Calculated properties

Calculations on a neutral Cu-site vacancy (V$_{Cu}$) in CdCu$_{2}$S$_{3}$SeSn (Cm) (Cu-rich) with r²SCAN yield a formation energy E$_{f}$ of 0.57 eV.
Calculations on a neutral O vacancy in Bi2MgSnO6 (R3) (O-rich) with r²SCAN yield a formation energy E$_{f}$ of 3.86 eV.
Calculations on a neutral O-site vacancy (V$_{O}$) in LiMn$_{2}$O$_{3}$ (P1) (O-rich) with r2SCAN+U yield a formation energy E$_{f}$ of 3.72 eV.
With r2SCAN+rVV10, we obtain for a neutral Pb-site vacancy (V$_{Pb}$) in CaPbSe$_{2}$ (P4/mmm) (Pb-rich) a formation energy E$_{f}$ of 1.87 eV.
With r²SCAN, we obtain for a neutral Sn-site vacancy (V$_{Sn}$) in LiSnTe$_{2}$ (C2/c) (Sn-rich) a formation energy E$_{f}$ of 1.27 eV.
Calculations on a neutral N-site vacancy (V$_{N}$) in HfN$_{4}$Ti$_{3}$ (R$\bar{3}$m) (N-rich) with r²SCAN yield a formation energy E$_{f}$ of 3.02 eV.
With r2SCANh, we obtain for a neutral Ni-site vacancy (V$_{Ni}$) in K$_{2}$NiP$_{2}$ (Cmcm) (Ni-rich) a formation energy E$_{f}$ of 1.53 eV.
With r2SCAN+rVV10, we obtain for a neutral Te-site vacancy (V$_{Te}$) in IrSbTe (P2$_{1}$3) (Te-rich) a formation energy E$_{f}$ of 4.36 eV.
With r²SCAN, we obtain for a neutral Nd-site vacancy (V$_{Nd}$) in IrNd$_{3}$Si$_{2}$ (Pnma) (Nd-rich) a formation energy E$_{f}$ of 3.14 eV.
Calculations on a neutral Nb-site vacancy (V$_{Nb}$) in ilmenite lithium metaniobate (Nb-rich) with r²SCAN yield a formation energy E$_{f}$ of 12.96 eV.
With r²SCAN, we obtain for a neutral Fe-site vacancy (V$_{Fe}$) in FeIrSc (Imma) (Fe-rich) a formation energy E$_{f}$ of 1.94 eV.
Calculations on a neutral S-site vacancy (V$_{S}$) in InS$_{6}$Sc$_{3}$ (I4$_{1}$/amd) (S-rich) with r²SCAN yield a formation energy E$_{f}$ of 2.58 eV.
Calculations on a neutral Te-site vacancy (V$_{Te}$) in CdCu$_{2}$S$_{3}$SiTe (Cm) (Te-rich) with r²SCAN yield a formation energy E$_{f}$ of 1.94 eV.
With r2SCAN+rVV10, we obtain for a neutral Cd-site vacancy (V$_{Cd}$) in Cd$_{3}$In$_{2}$Se$_{6}$ (R3) (Cd-rich) a formation energy E$_{f}$ of 2.66 eV.
With HSE, we obtain for a neutral O-site vacancy (V$_{O}$) in silver metagermanate (P2$_{1}$2$_{1}$2$_{1}$) (O-rich) a formation energy E$_{f}$ of 2.05 eV.
With r²SCAN, we obtain for a neutral S-site vacancy (V$_{S}$) in S$_{3}$SbTl$_{3}$ (R3m) (S-rich) a formation energy E$_{f}$ of 1.84 eV.
Calculations on a neutral Mg-site vacancy (V$_{Mg}$) in Mg$_{2}$PtY (Cmcm) (Mg-rich) with r²SCAN yield a formation energy E$_{f}$ of 1.70 eV.
Calculations on a neutral Pt vacancy in BaPt5 (P6/mmm) (Pt-rich) with r²SCAN yield a formation energy E$_{f}$ of 0.95 eV.
Calculations on a neutral S-site vacancy (V$_{S}$) in Li$_{3}$NbS$_{4}$ (P$\bar{4}$3m) (S-rich) with r²SCAN yield a formation energy E$_{f}$ of 4.10 eV.
With r²SCAN, we obtain for a neutral Cu vacancy in monoclinic Cu2SiS3 (Cc) (Cu-rich) a formation energy E$_{f}$ of 0.37 eV.
Calculations on a neutral Ag vacancy in Ag2MgGeTe4 (I-4) (Ag-rich) with r²SCAN yield a formation energy E$_{f}$ of 0.59 eV.
With r²SCAN, we obtain for a neutral O-site vacancy (V$_{O}$) in hexagonal dysprosium indate (O-rich) a formation energy E$_{f}$ of 3.93 eV.
With r²SCAN, we obtain for a neutral Cd-site vacancy (V$_{Cd}$) in AuCd$_{2}$K (Cmcm) (Cd-rich) a formation energy E$_{f}$ of 0.60 eV.
With r²SCAN, we obtain for a neutral O-site vacancy (V$_{O}$) in BiMn$_{2}$O$_{6}$ (P$\bar{3}$1m) (O-rich) a formation energy E$_{f}$ of 1.52 eV.
Calculations on a neutral Ga vacancy in GaAlN2 (P3m1) (Ga-rich) with r²SCAN yield a formation energy E$_{f}$ of 7.49 eV.
With r²SCAN, we obtain for a neutral N vacancy in SrLaN2 (C2/m) (N-rich) a formation energy E$_{f}$ of 1.10 eV.
With r²SCAN, we obtain for a neutral N-site vacancy (V$_{N}$) in N$_{6}$Ta$_{3}$Zr (P2$_{1}$/m) (N-rich) a formation energy E$_{f}$ of 1.63 eV.
With r²SCAN, we obtain for a neutral N vacancy in CaCuN (P42/mmc) (N-rich) a formation energy E$_{f}$ of 2.68 eV.
Calculations on a neutral Al-site vacancy (V$_{Al}$) in AlCY (Cmcm) (Al-rich) with r2SCAN+rVV10 yield a formation energy E$_{f}$ of 3.27 eV.
Calculations on a neutral O-site vacancy (V$_{O}$) in chromic anhydride (Ama2) (O-rich) with r²SCAN yield a formation energy E$_{f}$ of 0.90 eV.
With r²SCAN, we obtain for a neutral Tm-site vacancy (V$_{Tm}$) in RuSiTm (Pnma) (Tm-rich) a formation energy E$_{f}$ of 3.70 eV.
With r²SCAN, we obtain for a neutral C-site vacancy (V$_{C}$) in C$_{3}$Mo$_{2}$Tb$_{2}$ (C2/m) (C-rich) a formation energy E$_{f}$ of 1.67 eV.